clean W(110), reaction Zr(NMe2)4 → C8H23N4Zr* + H* (by C-H scission; Zr(NMe2)4 = tetrakis(dimethylamido)zirconium) at a full inhibitor layer of aniline (bound by aniline → C6H6N* + ½ H2; 2.0 per nm²), 1.48 nm² supercell, gas pressure 10 Pa by transition-state theory on optB88-vdW//r2SCAN+rVV10 (remark: not checked against measurements; its electronic state is in doubt; with estimated vibrations) -> activation energy of the reaction from the adsorbed state, from the local Arrhenius slope at 250 °C 0.44 eV, log10 of the forward rate constant from the adsorbed state (s⁻¹) at 250 °C 3.7
a-Al2O3 (7.2 OH/nm²), reaction O-H* + SiPh(OMe)3 → O-SiPh(OMe)2* + MeOH (SiPh(OMe)3 = trimethoxy(phenyl)silane), 2.22 nm² supercell, gas pressure 10 Pa by transition-state theory on ωB97M-V//r2SCAN+rVV10 (remark: r2SCAN+rVV10 missed its lab check on sticking probabilities; a higher saddle may lie on the way; a lower path may exist; an unconfirmed saddle; one patch of a glass that a learned potential made; the saddle may be that of another motion; the slab has a lower form; with estimated vibrations) -> activation energy of the reaction from the adsorbed state, from the local Arrhenius slope at 250 °C 0.40 eV, log10 of the forward rate constant from the adsorbed state (s⁻¹) at 250 °C 9.2, log10(k_rev/s⁻¹) at 250 °C 9.3, log10 of the probability of reaction per gas-surface collision at 250 °C 0.0
AlN(0001) with 0.75 ML NH2 + 0.25 ML NH3 on the surface Al atoms, reaction N-H* + Hf(OtBu)4 → N-Hf(OtBu)3* + tBuOH (Hf(OtBu)4 = tetrakis(tert-butoxo)hafnium), 1.00 nm² supercell, gas pressure 10 Pa by transition-state theory on r2SCAN+rVV10 (remark: this method missed its lab check on sticking probabilities; crowded by its periodic images; the polar slab has an unscreened field) -> activation energy of the reaction from the adsorbed state, from the local Arrhenius slope at 250 °C 1.04 eV, log10 of the first-order pre-exponential factor for reaction of the adsorbed species in s⁻¹ at 250 °C 8.1, log10 of the forward rate constant from the adsorbed state (s⁻¹) at 250 °C -1.9, log10 of the probability of reaction per gas-surface collision at 250 °C -11.3
clean Mo(110), reaction Ru(EtCp)2 → C14H17Ru* + H* (by C-H scission; Ru(EtCp)2 = bis(ethylcyclopentadienyl)ruthenium) at a full inhibitor layer of butanethiol (bound by BuSH → C4H9S* + ½ H2; 5.9 per nm²), 1.54 nm² supercell, gas pressure 10 Pa by transition-state theory on r2SCAN+rVV10 (remark: not checked against measurements; from a constrained structure, not a true saddle; the inhibitors move aside, over an unknown barrier; with estimated vibrations) -> activation energy of the reaction from the adsorbed state, from the local Arrhenius slope at 250 °C 4.33 eV, log10 of the first-order pre-exponential factor for reaction of the adsorbed species in s⁻¹ at 250 °C 12.9, log10 of the forward rate constant from the adsorbed state (s⁻¹) at 250 °C -28.8, log10 of the probability of reaction per gas-surface collision at 250 °C -43.2
methylated amorphous SiO2 (a model of SiOCH), with 2.8 Si-CH3 and 1.4 OH per nm², carrying the product of O-H* + Ru(EtCp)2 → O-Ru(EtCp)* + EtCpH, reaction Ru(EtCp)* + H2 → RuH* + EtCpH, 1.45 nm² supercell, gas pressure 10 Pa by transition-state theory on rev-vdW-DF2//r2SCAN+rVV10 (remark: not checked against measurements; a lower path may exist; a spin crossing wasn't calculated; one patch of a glass that a learned potential made; the precursor's own reaction is doubtful; the slab may have a lower form) -> activation energy of the reaction from the adsorbed state, from the local Arrhenius slope at 250 °C 1.73 eV, log10 of the forward rate constant from the adsorbed state (s⁻¹) at 250 °C -3.4, log10 of the forward rate per site in s⁻¹ at 250 °C, ignoring the reverse reaction -10.7
a-TiO2 (4.1 OH/nm²), reaction O-H* + Hf(NMe2)4 → O-Hf(NMe2)3* + HNMe2 (Hf(NMe2)4 = tetrakis(dimethylamido)hafnium) at a full inhibitor layer of acetylacetone (enol) (bound by Hacac + OH* → C5H7O2* + H2O; 2.0 per nm²), 1.46 nm² supercell, gas pressure 10 Pa by transition-state theory on r2SCAN+rVV10 (remark: not checked against measurements; one patch of a glass that a learned potential made; with estimated vibrations) -> activation energy of the reaction from the adsorbed state, from the local Arrhenius slope at 250 °C 0.69 eV, log10 of the first-order pre-exponential factor for reaction of the adsorbed species in s⁻¹ at 250 °C 13.1, log10 of the forward rate constant from the adsorbed state (s⁻¹) at 250 °C 6.4, log10(k_rev/s⁻¹) at 250 °C -0.3, log10 of the probability of reaction per gas-surface collision at 250 °C -6.0
pristine TiN(100), reaction Mo(MeCp)(CO)2(NO) → O* + C8H7MoNO2* (Mo(MeCp)(CO)2(NO) = dicarbonyl(methylcyclopentadienyl)(nitrosyl)molybdenum) at a full inhibitor layer of acetylacetone (enol) (bound by Hacac → C5H7O2* + ½ H2; 3.4 per nm²), less one molecule per cell,, 1.78 nm² supercell, gas pressure 10 Pa by transition-state theory on rev-vdW-DF2//r2SCAN+rVV10 (remark: not checked against measurements; from a constrained structure, not a true saddle; the rate leaves out the wait in a deeper state, so may be far too fast; the top may be a constrained point on the way into the layer; with estimated vibrations) -> activation energy of the reaction from the adsorbed state, from the local Arrhenius slope at 250 °C 0.71 eV, log10 of the forward rate constant from the adsorbed state (s⁻¹) at 250 °C 4.3, log10(k_rev/s⁻¹) at 250 °C -9.7, log10 of the probability of reaction per gas-surface collision at 250 °C -10.4
non-crystalline Si3N4 with 4.3 surface NH2 and 4.3 surface NH per square nanometer, reaction N-H* + Hf(OiPr)4 → N-Hf(OiPr)3* + iPrOH (Hf(OiPr)4 = tetraisopropoxohafnium) at a full inhibitor layer of acetic acid (bound by AcOH + NH2* → C2H3O2* + NH3; 4.3 per nm²), less one molecule per cell,, 1.16 nm² supercell, gas pressure 10 Pa by transition-state theory on rev-vdW-DF2//r2SCAN+rVV10 (remark: not checked against measurements; crowded by its periodic images; its edge-sharing tetrahedra may be unusually reactive; one patch of a glass that a learned potential made; the slab has a lower form; with estimated vibrations) -> activation energy of the reaction from the adsorbed state, from the local Arrhenius slope at 250 °C 1.17 eV, log10 of the forward rate constant from the adsorbed state (s⁻¹) at 250 °C 1.8
hydroxylated m-ZrO2(-111) surface (4.5 bridging OH/nm²), reaction O-H* + Hf(NMe2)4 → O-Hf(NMe2)3* + HNMe2 (Hf(NMe2)4 = tetrakis(dimethylamido)hafnium) at a full inhibitor layer of bis(dimethylamino)dimethylsilane (bound by SiMe2(NMe2)2 + H* → SiC4H12N* + C2H7N; 2.3 per nm²), less one molecule per cell,, 1.33 nm² supercell, gas pressure 10 Pa by transition-state theory on r2SCAN+rVV10 (remark: not checked against measurements; with estimated vibrations) -> activation energy of the reaction from the adsorbed state, from the local Arrhenius slope at 250 °C 0.45 eV, log10 of the first-order pre-exponential factor for reaction of the adsorbed species in s⁻¹ at 250 °C 13.1, log10 of the forward rate constant from the adsorbed state (s⁻¹) at 250 °C 8.8, log10(k_rev/s⁻¹) at 250 °C 8.5, log10 of the probability of reaction per gas-surface collision at 250 °C 0.0
clean Cu(111), reaction HfCl4 → HfCl3* + Cl* at a full inhibitor layer of pivalic acid (bound by tBuCOOH → C5H9O2* + ½ H2; 3.4 per nm²), less one molecule per cell,, 1.48 nm² supercell, gas pressure 10 Pa by transition-state theory on optB88-vdW//r2SCAN+rVV10 (remark: not checked against measurements; the inhibitors move aside, over an unknown barrier; with estimated vibrations) -> activation energy of the reaction from the adsorbed state, from the local Arrhenius slope at 250 °C 0.49 eV, log10 of the forward rate constant from the adsorbed state (s⁻¹) at 250 °C 8.4, log10(k_rev/s⁻¹) at 250 °C 9.9, log10 of the forward rate per site in s⁻¹ at 250 °C, ignoring the reverse reaction 4.1
Cu2O(100) with 5.6 bridging OH/nm² (model of native copper oxide), reaction Ru(EtCp)2 → C14H17Ru* + H* (by C-H scission, and then H2O leaves to the gas; Ru(EtCp)2 = bis(ethylcyclopentadienyl)ruthenium) at a full inhibitor layer of ethanol (bound by EtOH + OH* → C2H5O* + H2O; 5.6 per nm²), less one molecule per cell,, 1.43 nm² supercell, gas pressure 10 Pa by transition-state theory on optB88-vdW//r2SCAN+rVV10 (remark: not checked against measurements; from a constrained structure, not a true saddle; the highest top is that of the by-product's leaving; with estimated vibrations) -> activation energy of the reaction from the adsorbed state, from the local Arrhenius slope at 250 °C 1.80 eV, log10 of the forward rate constant from the adsorbed state (s⁻¹) at 250 °C -3.3, log10 of the probability of reaction per gas-surface collision at 250 °C -14.0
bare Ru(0001), reaction Ru(tmm)(CO)3 → C7H5O3Ru* + H* (by C-H scission; Ru(tmm)(CO)3 = tricarbonyl(trimethylenemethane)ruthenium) at a full inhibitor layer of acetic acid (bound by AcOH → C2H3O2* + ½ H2; 7.6 per nm²), less one molecule per cell,, 1.57 nm² cell, gas at 10 Pa by transition-state theory on rev-vdW-DF2//r2SCAN+rVV10 (remark: not checked against measurements; with estimated vibrations) -> activation energy of the reaction from the adsorbed state, from the local Arrhenius slope at 250 °C 2.00 eV, log10 of the forward rate constant from the adsorbed state (s⁻¹) at 250 °C -6.8, log10(k_rev/s⁻¹) at 250 °C 8.9, log10 of the probability of reaction per gas-surface collision at 250 °C -22.4